First-principles data

We ran PBEsol on triclinic KRbH2S2O6 [P1] ([001] axis strained uniaxially by +3%) and found that its strain energy per atom is 0.635 meV atom⁻¹ and its uniaxial stress (tension positive) is 0.655 GPa.
When orthorhombic Zn2Hg2MgTe5 [Imm2] is calculated with r2SCAN, the hole conductivity effective mass (directional harmonic mean) is 0.198 m_0.
When Zn6S2Te3Se [P1] (at 4 GPa) is calculated with PBEsol, the hole conductivity effective mass (directional harmonic mean) is 0.277 m_0.
We ran B3LYP on triclinic H3S2 [P1] and found that its computed smallest valence-to-conduction band gap at the same k-point is 5.266 eV.
When Sc3InAlN5 [R3m] (+0.75% biaxial strain in the (10-10) plane) is calculated with LAK, the computed energy band gap is 1.5 eV.
We ran HSE06 on orthorhombic AgH2OCl [Pmma] (remark: doubtful: it relaxed to a cell whose proportions differ from the given one's by over 8%) and found that its computed smallest valence-to-conduction band gap at the same k-point is 3.067 eV.
When tetragonal BiIn2As [P-4m2] is calculated with r2SCAN, the elastic tensor component C44 is 25.51 GPa, the Hill-averaged Poisson ratio is 0.304, the vL (polycrystal) is 3.360 km/s, the polycrystalline shear wave velocity is 1.783 km/s and the Debye characteristic temperature from elastic data is 184.4 K.
When tetragonal Bi2NiLa [P4/nmm] is calculated with HSE06 (remark: doubtful: it includes the strain energy of another functional's geometry), the heat of formation is -0.7 eV/atom.
When rhombohedral SnNi6Ca2C [R-3m] ((0001) biaxial strain, ε = +2.4%) is calculated with r2SCAN, the lattice parameter along the a axis is 5.473 Å, the c lattice constant is 17.75 Å, the calculated density is 6.090 g/cc, the average nearest-neighbor distance ⟨dNN⟩ is 2.171 Å, the shortest bond length from C to its first coordination sphere is 1.903 Å and the maximum distance from C to its first-shell neighbors is 1.903 Å.
When rhombohedral AlVTi5C3 [R3m] is calculated with r2SCAN, the magnetization M is 0.1 μB per atom.
We ran LDA on monoclinic PtSnHfTe6 [Cm] (remark: doubtful: it includes the strain energy of another functional's geometry) and found that its heat of formation is -0.3 eV/atom.
We ran rev-vdW-DF2 on monoclinic Ge4SSe3 [Pm] (uniaxial strain ∥ [010]: +2%, transverse dimensions constant) and found that its hole conductivity effective mass (directional harmonic mean) is 0.532 m_0, its strain energy per atom is 2.254 meV atom⁻¹ and its uniaxial stress (tension positive) is 1.657 GPa.
We ran PBEsol on cubic Ga4ZnMnO8 [F-43m] ((111) biaxial strain, ε = -2%) and found that its conduction-band effective mass is 0.22 m_0.
When monoclinic C2I4O2Pt2 [C2/c] ((010) biaxial strain, ε = -0.8%) is calculated with r2SCAN+D3(BJ), the mean atomic volume is 29 Å^3/atom.
We ran PBEsol on trigonal Hg3Cd5S8 [P3m1] ((11-20) biaxial strain, ε = -1.6%) (remark: doubtful: the gap is so narrow that the bands may be inverted) and found that its conduction-band effective mass is 0.05 m_0.
We ran HSE06+D3(BJ) on orthorhombic C2N2S2Se [Pnma] and found that its computed energy band gap is 3.2 eV.